Computed values

Ni24Ir5 in I-43m
functional: r²SCAN
mass density: 12.02 g cm⁻³
formation energy with respect to competing phases: 77 meV/atom
E_coh: 5.01 eV per atom
density of states at the Fermi level: 0.90 per eV per atom

orthorhombic RbLa2InO5 in Pnma
functional: r²SCAN
mass density: 6.09 g cm⁻³
formation energy with respect to competing phases: 22 meV/atom
E_coh: 5.60 eV per atom

Mg2Be3(PO4)3(OH)·6H2O in P63
functional: r²SCAN
mass density: 2.34 g cm⁻³
formation energy with respect to competing phases: -3 meV/atom
E_coh: 4.70 eV per atom

Mg3CdO4 in Pm-3m
functional: r²SCAN
mass density: 4.91 g cm⁻³
E_coh: 4.60 eV per atom

hexagonal Pd2HfGa in P63/mmc
functional: PBEsol
mass density: 11.58 g cm⁻³
formation energy with respect to competing phases: 26 meV/atom
density of states at the Fermi level: 0.55 per eV per atom

monoclinic Sc2CoSi2 in C2/m
functional: r²SCAN
mass density: 4.25 g cm⁻³
formation energy with respect to competing phases: 3 meV/atom
E_coh: 5.23 eV per atom
density of states at the Fermi level: 0.55 per eV per atom

CaZr3N3H in Pm-3m
functional: r²SCAN
mass density: 5.91 g cm⁻³
formation energy with respect to competing phases: 300 meV/atom
E_coh: 5.77 eV per atom
density of states at the Fermi level: 0.40 per eV per atom

tetragonal Co5Ni4 in I4/mmm
functional: r²SCAN
mass density: 9.22 g cm⁻³
formation energy with respect to competing phases: 24 meV/atom
E_coh: 4.69 eV per atom
density of states at the Fermi level: 0.87 per eV per atom

Ti3Ru3AlBi in I-4m2
functional: r²SCAN
mass density: 7.82 g cm⁻³
formation energy with respect to competing phases: 100 meV/atom
E_coh: 5.47 eV per atom
density of states at the Fermi level: 0.27 per eV per atom

MoSe2 in P-6m2
functional: r2SCAN+rVV10
mass density: 6.22 g cm⁻³
formation energy with respect to competing phases: 25 meV/atom
E_coh: 4.51 eV per atom
experiment: MoSe2 (P63/mmc): density 6.9 g/cm³, cohesive energy 4.55 eV per atom (heats of formation)

trigonal KSc2O2N in P-3m1
functional: r2SCAN+rVV10
mass density: 3.80 g cm⁻³
formation energy with respect to competing phases: 2 meV/atom
E_coh: 6.12 eV per atom

monoclinic Gd3Si2O6Cl5 in C2/m
functional: r²SCAN
mass density: 4.16 g cm⁻³
formation energy with respect to competing phases: 2 meV/atom
E_coh: 5.86 eV per atom

orthorhombic WMn2B4 in Immm
functional: r²SCAN
mass density: 9.37 g cm⁻³
formation energy with respect to competing phases: 37 meV/atom
E_coh: 5.99 eV per atom
density of states at the Fermi level: 0.29 per eV per atom

monoclinic Ag3BiSe4 in C2/m
functional: r2SCAN+rVV10
mass density: 7.76 g cm⁻³
formation energy with respect to competing phases: 27 meV/atom
E_coh: 3.05 eV per atom
density of states at the Fermi level: 0.37 per eV per atom

triclinic Ba6Mg19In4 in P1
functional: r²SCAN
mass density: 3.40 g cm⁻³
formation energy with respect to competing phases: 19 meV/atom
E_coh: 2.08 eV per atom
density of states at the Fermi level: 0.39 per eV per atom

orthorhombic NaY2S3 in Immm
functional: r²SCAN
mass density: 3.81 g cm⁻³
formation energy with respect to competing phases: 10 meV/atom
E_coh: 5.21 eV per atom
density of states at the Fermi level: 0.28 per eV per atom

monoclinic CrVS3 in P21/m
functional: r²SCAN
mass density: 3.79 g cm⁻³
formation energy with respect to competing phases: 11 meV/atom
E_coh: 4.53 eV per atom

Rb4Y11ScHf8O36 in R-3m
functional: r2SCAN+rVV10
mass density: 6.67 g cm⁻³
E_coh: 7.17 eV per atom

PrNiGe2 in Cmcm
functional: r²SCAN
mass density: 7.61 g cm⁻³
formation energy with respect to competing phases: -37 meV/atom
density of states at the Fermi level: 0.43 per eV per atom

tetragonal W5Re2Ge2 in I4/mmm
functional: r²SCAN
mass density: 17.30 g cm⁻³
formation energy with respect to competing phases: 100 meV/atom
E_coh: 6.87 eV per atom
density of states at the Fermi level: 0.51 per eV per atom

tetragonal NbVO5 in P4/n
functional: SCAN
mass density: 4.07 g cm⁻³

cubic PbCu4Au3O12 in Im-3
functional: r²SCAN
mass density: 9.84 g cm⁻³
formation energy with respect to competing phases: 37 meV/atom
E_coh: 3.64 eV per atom
density of states at the Fermi level: 0.44 per eV per atom

trigonal HfPo2 in P-3m1
functional: r2SCAN+D4
mass density: 9.76 g cm⁻³
formation energy with respect to competing phases: -134 meV/atom
density of states at the Fermi level: 0.26 per eV per atom

MgAs2N4 in R-3
functional: r²SCAN
mass density: 4.27 g cm⁻³
formation energy with respect to competing phases: 269 meV/atom
E_coh: 3.82 eV per atom

orthorhombic CoZn2Al4 in Cmcm
functional: r²SCAN
mass density: 4.97 g cm⁻³
formation energy with respect to competing phases: 16 meV/atom
E_coh: 3.35 eV per atom
density of states at the Fermi level: 0.18 per eV per atom

hexagonal Ni3ZnGa2 in P6/mmm
functional: r²SCAN
mass density: 7.61 g cm⁻³
formation energy with respect to competing phases: 66 meV/atom
E_coh: 3.81 eV per atom
density of states at the Fermi level: 0.36 per eV per atom

rhombohedral Co18Ni14IrCu11 in R-3m
functional: r²SCAN
mass density: 9.60 g cm⁻³
formation energy with respect to competing phases: 28 meV/atom
E_coh: 4.54 eV per atom
density of states at the Fermi level: 0.67 per eV per atom

cubic SrAcAlTiO6 in F-43m
functional: r²SCAN
mass density: 6.91 g cm⁻³
formation energy with respect to competing phases: -7 meV/atom
E_coh: 6.59 eV per atom

tetragonal HfTiGe2AsTe in P4/nmm, spin-restricted
functional: r2SCAN+rVV10
mass density: 8.15 g cm⁻³
E_coh: 4.92 eV per atom
density of states at the Fermi level: 0.264 per eV per atom

KCoO2 in P4/nmm
functional: r²SCAN
mass density: 3.81 g cm⁻³
formation energy with respect to competing phases: 17 meV/atom
E_coh: 4.28 eV per atom
experiment: density 3.65 g/cm³ (tetragonal, powder, directly measured, not X-ray density)

triclinic Sc2VO5 in P1
functional: r2SCAN+U
mass density: 4.16 g cm⁻³
formation energy with respect to competing phases: -3 meV/atom

tetragonal ordered In2Se1.5S1.5 in I41md
functional: r²SCAN
mass density: 4.99 g cm⁻³
formation energy with respect to competing phases: 18 meV/atom
E_coh: 3.32 eV per atom